Task: estimate the rev-vdW-DF2 result for CF adsorbed on bare Cu(111) (coverage 1.14 per nm², intact).
Answer: shortest C-Cu bond length between adsorbate and surface 1.92 Å